Compound & Case & Method & Remark & Initial-state ⟨ΔE_B⟩ of Ti 2p referenced to the mean line inside the electrode [eV] & min. initial-state Ti 2p BE shift vs. the mean BE inside the electrode [eV] & Highest Ti 2p binding energy shift in the initial-state approximation, relative to the average binding energy in the electrode interior [eV] \\
\hline
TiN(001)/amorphous HfO₂/TiN(001) & model's 39 Ti atoms bonded to six N in the electrode in a stack & PBEsol on r2SCAN geometries & atoms' shifts narrowly missed their lab check; one small model of the interface; the stack has a lower, rebuilt form & -0.09 & -0.21 & 0.04 \\